Calculated properties

intermetallic TiPt2Cu (I4/mmm, No. 139)
functional: DFT-r2SCAN
ΔEf: -0.83 eV per atom